Calculations on orthorhombic MnAu₂Sn₆ (No. 71) with r2SCAN yield a bulk modulus B of 66 GPa.

With HSE06, we obtain for orthorhombic LaNiO₃ (No. 62) a computed single-spin-channel band gap of 3.78 eV.

Calculations on triclinic UHBr₆ (No. 2) with r2SCAN+rVV10 yield a conduction-band effective mass along a of 8.9 m_e.

Calculations on KCaInCl6 (P-31c) with r2SCAN+rVV10 yield a formation energy of -2.1 eV/atom.

Calculations on hexagonal Sc₃Zr₃PdTe₂ (No. 189) with r2SCAN yield a maximum ρλ over the transport axes of 45.7 ×10⁻¹⁶ Ω m².

With r2SCAN+rVV10, we obtain for orthorhombic CsYMnS₃ (No. 63) a mean atoms-in-molecules (AIM) basin volume for Cs of 36.9 Å³, a mean atoms-in-molecules (AIM) basin volume for Y of 14.3 Å³, a mean atoms-in-molecules (AIM) basin volume for Mn of 13.1 Å³ and a mean atoms-in-molecules (AIM) basin volume for S of 33.0 Å³.

With r2SCAN+rVV10, we obtain for monoclinic C₁₅H₁₂N₂O₃ (No. 4) a modulus of rigidity of 5.1 GPa, an E-modulus of 13.3 GPa, a Poisson's ratio σ of 0.30, a volumetric mass density of 1.40 g/cm^3, an incompressibility K of 10.9 GPa and an elastic anisotropy index Aᵁ of 0.38.

With r2SCAN, we obtain for Ca5Au4Ge (P4/mmm) an Im ε_inter at ħω = 3 eV of 5.8 and an Im ε_inter at ħω = 5 eV of 4.9.

With r2SCAN, we obtain for tetragonal PdPt₇Bi₂Sb₂ (No. 139) a formation energy of -0.2 eV/atom.

With r2SCAN, we obtain for monoclinic SnSi(PO₄)₂ (No. 12) an avg. Bader charge (Sn) of 1.61 e, an avg. Bader charge (Si) of 3.38 e, an avg. Bader charge (P) of 3.90 e and an avg. Bader charge (O) of -1.60 e.

With r2SCAN, we obtain for orthorhombic CaMgPt₂ (No. 47) a free-carrier plasma energy without interband screening of 6.20 eV, a minimum principal-axis bare plasma energy ħω_p,min of 5.13 eV, a lowest plasmon energy of 10.11 eV, a plasmonic FOM (−Re ε/Im ε) at 633 nm of 0.90, an opaque-surface solar absorptance α_sol of 30 % and a luminous transmittance of a 10 nm thick film of 30 %.

Calculations on orthorhombic Sc₂SiS (No. 63) with r2SCAN yield an optical dielectric constant (real part, 633 nm) of 1.9 and an imaginary part of the dielectric function at 633 nm of 12.

With r2SCAN+rVV10, we obtain for monoclinic CuPSe₄ (No. 15) an electric field gradient (EFG) Vzz at copper nuclei of -5.78 ×10²¹ V/m², a Cu quadrupolar asymmetry parameter ηQ of 0.21, an unsigned quadrupole coupling constant (QCC) of Cu of 30.8 MHz, a highest Cu NQR frequency of 15.5 MHz, an electric field gradient (EFG) Vzz at phosphorus nuclei of -0.21 ×10²¹ V/m² and a P quadrupolar asymmetry parameter ηQ of 0.38.

Calculations on hexagonal Tc₆PdPt (No. 187) with r2SCAN yield an absorption cross section per particle volume (C_abs/V) for a small sphere immersed in water, 400 to 700 nm of 5.4 μm²/μm³ and an absorption cross section per particle volume (C_abs/V) for a small sphere immersed in water, 700 to 1350 nm of 2.6 μm²/μm³.

Calculations on SrPd2As2 (I4/mmm) with r2SCAN yield a reflectivity at 450 nm of 40 %, a reflectivity at 550 nm of 43 %, a reflectivity at 633 nm of 51 % and a reflectivity at 650 nm of 54 %.

With r2SCAN shifted to the HSE06 gap, we obtain for orthorhombic YAgO₂ (No. 62) a lowest photon energy with direct absorption coefficient α_dir ≥ 1 μm⁻¹ of 3.56 eV, a computed absorption onset energy minus bandgap of 0.62 eV, a lowest photon energy with direct absorption coefficient α_dir ≥ 10 μm⁻¹ of 4.08 eV, a coefficient of direct absorption for 589 nm light of 0.00 per μm and an ideal solar cell efficiency for a 0.5 μm thick absorber with direct absorption only of 1.0 %.